First-principles data

1. Zr6In2N (Fm-3m), (111) surface, 15.4 Å film: PBEsol density of states within about 0.2 eV of the Fermi level 1.255 states/eV per atom
2. iron monosilicide (Pm3̄m), Os-for-Fe substitution, 6.25% Os-doped: r²SCAN lattice constant a 2.745 Å, mean distance from the doped site to its 8 nearest neighbours 2.439 Å, change in volume per atom 2.015 %
3. Ir3 Mo1(101̄0) (P6₃/mmc), t_film = 9.5 Å: PBEsol density of states within about 0.2 eV of the Fermi level 0.652 states/eV per atom
4. O6 Rh1 Ru1 Sr2 (R3̄): HSE06 computed widest gap near the Fermi level 1.318 eV, computed gap between filled and empty levels 1.318 eV, largest spin moment on one atom 2.022 μB